Simulation summary

Q: What does SCAN give for ordered MgSe0.5Te0.5 [P3m1] (under 1.5 GPa)?
A: The calculated smallest direct gap is 2.431 eV.

Q: What does HISS+SOC give for Ta3NaK2O9 [P-3m1]?
A: The calculated smallest direct gap is 4.641 eV.

Task: estimate the HSE06 hybrid DFT result for ZnKSO4F [C2/c].
Answer: calculated smallest direct gap 6.115 eV

Task: estimate the HSE06 hybrid DFT result for Na3HF2 [Immm] (+1.6% uniaxial strain along [001]).
Answer: calculated smallest direct gap 6.828 eV

Q: What does r2SCAN meta-GGA give for SnSi4O9 [C2] (lattice parameters set to SnGe4O9 values)?
A: The calculated smallest direct gap is 4.228 eV.

Task: estimate the TASK result for AuCaSrSb [F-43m].
Answer: calculated smallest direct gap 1.282 eV

Q: What does WC give for KLuTe2 [R-3m]?
A: The calculated smallest direct gap is 2.254 eV.

Task: estimate the HSE06 hybrid DFT result for stannite ZnAg2SiS4.
Answer: calculated smallest direct gap 2.486 eV
Experimentally, ZnAg2SiS4 (monoclinic, Pc) has a band gap of 3.28 eV (direct).

Task: estimate the GW (G0W0 from HSE06) result for Sc2AlN3 [Immm] (at 10 GPa).
Answer: calculated smallest direct gap 3.082 eV

Q: What does HSE06 hybrid DFT give for tricalcium tungstate [C2/m] ([100] axis strained uniaxially by -1.5%)?
A: The calculated smallest direct gap is 4.647 eV.

Task: estimate the HSE06 hybrid DFT result for LiH3N3C3O3Cl [R3m].
Answer: calculated smallest direct gap 6.440 eV

Q: What does GW (G0W0 from HSE06) give for AgCNS [Pnnm]?
A: The calculated smallest direct gap is 4.234 eV.

Task: estimate the r2SCAN meta-GGA result for Ga3VO7 [R3m] (-1% biaxial strain in the (11-20) plane).
Answer: calculated smallest direct gap 3.739 eV

Task: estimate the PBE0 result for ordered Sn0.125Si0.875 [P-4m2] ((001) biaxial strain, ε_∥ = +2.4%, ε_⊥ = 0).
Answer: calculated smallest direct gap 1.678 eV

Task: estimate the r2SCAN meta-GGA result for glaserite-type V2LuK3O8.
Answer: calculated smallest direct gap 3.892 eV

Task: estimate the r2SCAN meta-GGA result for Zn2MgSrF8 [Cmmm] (+1.6% equibiaxial strain in (001)).
Answer: calculated smallest direct gap 5.586 eV